Computed values

formula & system & theory & remark & QTAIM (Bader) charge of the reacting Ir atom at the transition state [e] & QTAIM (Bader) charge of the reacting Al atom at the transition state [e] & QTAIM (Bader) charge of the reacting H atom at the transition state [e] \\
\hline
pristine Ir(111) surface & reaction AlHMe2 → AlMe2* + H* (dissociative adsorption), surface cell area 1.02 nm² & r²SCAN+rVV10 & the saddle covers only a later part of the step; the saddle may be that of another motion & -0.38 & 2.25 & -0.22 \\